At the rev-vdW-DF2 level, the loss of one O atom from adsorbed HCHO to the Mo(110) surface, leaving CH2* and O*, at a CO precoverage of 12.5 per nm² (surface cell area 1.12 nm²) shows a transition-state C–O bond length for the bond being broken of 1.97 Å, a TS imaginary mode frequency with a frozen slab (absolute value) of 369 1/cm, a net charge on the adsorbate at the saddle point (Bader partitioning) of -1.07 e and a ZPVE correction to the forward barrier height of -0.10 eV.
According to rev-vdW-DF2, the dissociation of adsorbed HCHO to adsorbed CH2 and O on Rh(111) with 1.9 preadsorbed acetylacetonate ligands per nm² (1.57 nm² cell, acac: acetylacetonate) has a transition-state C–O bond length for the bond being broken of 2.08 Å, a TS imaginary mode frequency with a frozen slab (absolute value) of 411 1/cm, a net charge on the adsorbate at the saddle point (Bader partitioning) of -0.68 e and a ZPVE correction to the forward barrier height of -0.07 eV.
According to rev-vdW-DF2, *CHC(O)CCHCO → *CHC(O)CCHC + *O over Ir(100) has a transition-state C–O bond length for the bond being broken of 2.03 Å, a TS imaginary mode frequency with a frozen slab (absolute value) of 385 1/cm, a net charge on the adsorbate at the saddle point (Bader partitioning) of -1.32 e and a ZPVE correction to the forward barrier height of -0.03 eV.